First-principles data

HISS gives substitutional Ni on the W site in Hf1 Si1 W1 in No. 62 (sublattice concentration 1/8) a density of states within about 0.4 eV of the Fermi energy of 0.278 states/eV per atom.